{"formula": "pristine copper (100) substrate", "case": "surface Cu atom (bonded to 8 Cu, and to O of the adsorbate; level with the adsorbate-free surface's top heavy atom; one of 4 alike) beside intact adsorbed Mo(CO)6, coverage 0.99 per nm²", "xc": "RPBE ΔSCF on r2SCAN+rVV10 geometries", "remark": "its lab check passed, but had no case like this; at best metastable, as a reacted form is lower", "Cu 2p3/2 core-level binding energy relative to EF (calibrated against one experimental peak) [eV]": 932.49, "XPS chemical shift of Cu 2p3/2 from the substrate component [eV]": -0.32}